Simulation summary

YSc2 in C2/m, (001) surface, top layer Y, then Sc; DFT (r2SCAN); surface relaxation Δz of the outer Y atoms (relative to the slab center, outward positive): -0.06 Å
δ-GaSe, P_Se center, 2b site (1/3, 2/3, 0.61); r²SCAN+rVV10 with HSE06 band edges; number of unpaired spins in charge state 0: 1; number of unpaired spins in charge state -1: 0.00
NbSe2 in P-6m2, layer: kind 1 of 3; r²SCAN+rVV10; electron affinity EEA of the free-standing monolayer: 5.52 eV; net moment μ_net of the free-standing layer: 1 μB per formula unit; layer height h from lowest to highest nucleus: 3.35 Å; single-layer strain on separation from the parent crystal: -0.2 %; d_interlayer (bulk): 6.36 Å; minimum interatomic separation between neighbouring layers: 3.60 Å
La2MgIrO6 in P2_1/c, (11-3) surface, top layer O, then 3 O, from the bulk band edges; DFT (r2SCAN); ionization energy: 4.5 eV
4H-SiC in P63mc, C on Si's site next to vanadium (V, which isn't a vacancy) on Si's site; hybrid DFT (HSE06) (remark: shallow levels aren't counted); maximum stable defect charge q: 1 e; lowest charge at which the defect is stable: -1 e
BeTe in R-3m; r²SCAN+rVV10; minimum Be–Te interatomic distance: 2.45 Å
Ca2SbF in Cmce, (010) surface, ending in F over Ca; r²SCAN+rVV10; specific surface energy: 0.3 J/m²
Sc2Rh5AlB2 in P4/mbm, (210) surface, top layer Sc, then RhAl (out of Rh3Al) and Sc; DFT (r2SCAN); work function Φ: 4.1 eV
BiNbO4 in Cmc21, (110) surface, ending in O over Bi, O and O, from the bulk band edges; DFT (r2SCAN); ionization energy: 6.5 eV
olivine-type Ca2GeS4, (110) surface, top layer S, then S, from the bulk band edges; hybrid DFT (HSE06); CBM depth below vacuum: 3.6 eV
CdZn3O4 in P3m1, neutral Zn vacancy, site 1b at 1/3 2/3 0.26, Zn-rich; DFT (r2SCAN); formation energy: 5.5 eV
HfZrO4 in Cmmm, W_Zr center; DD-RSH-CAM; zero-phonon line (ZPL) for hole capture at q = +1: 3.35 eV; E_rel (h⁺ capture at q = +1): 1.32 eV; mean phonon energy ħω for hole capture at q = +1: 80 meV; lower-bound Huang-Rhys factor for capture of a hole by the defect with charge +1: 16.4; crossing-point barrier for nonradiative multiphonon hole capture by the center in charge state +1: 0.78 eV; free-to-bound emission peak (radiative hole capture, initial q = +1): 2.03 eV
CaGeO3 in P-1, Ca_i center; r²SCAN with HSE06 band edges; number of unpaired spins in charge state +2: 0.00; number of unpaired spins in charge state +1: 1; number of unpaired spins in charge state 0: 0.00
alpha-Al2O3 in R-3c, C on Al's site next to Ti on Al's site; hybrid DFT (HSE06) (remark: C_Al–Ti_Al(0) has rearranged away from the named sites; C_Al–Ti_Al(-1) has rearranged away from the named sites); acceptor ionization energy (0/-): 5.09 eV; charge-state transition level (0/-) under the CBM: 3.01 eV
chalcopyrite ZnSnP2 in I-42d, Al on Zn's site; hybrid DFT (HSE06); charge-state transition level (+/0) referenced to the VBM: 1.66 eV; donor ionization energy (+/0): 0.01 eV
MgZr4C3 in R-3m, (0001) surface, top layer Mg, then Zr; DFT (r2SCAN); work function Φ: 4.0 eV